Simulation summary

the reaction MoO2Cl2* → MoOCl2* + O* on Mo(321) precovered with 10.8 H per nm², 1.11 nm² cell by RPBE//rev-vdW-DF2 (remark: the layer rearranges into a higher form than its reference, and a lower one may exist) => energy of the transition state relative to the gas-phase reactant -1.76 eV, energy of the transition state less that on the clean surface, both relative to the gas 2.09 eV
the reaction cyclo[CH2CH2CH2CH2CH2CH2]* → cyclo[CH2CH2CH2CH2CH2CH]* + H* on Ru(0001) by RPBE//rev-vdW-DF2 => energy of the transition state relative to the gas-phase reactant 1.39 eV
surface reaction N$_2$H$_4$(ads) → 2 NH$_2$(ads) on Rh(111) with NH preadsorbed at a coverage of 4.0 nm⁻², 1.01 nm² cell by RPBE//rev-vdW-DF2 (remark: any barrier to entering the layer is left out) => energy of the transition state relative to the gas-phase reactant 0.24 eV